Si: silicon with 1 Cu, 1 Si and 2 H added, in charge state +1, structure 04d5fa by DFT-r2SCAN => energy relative to the starting structure -0.87 eV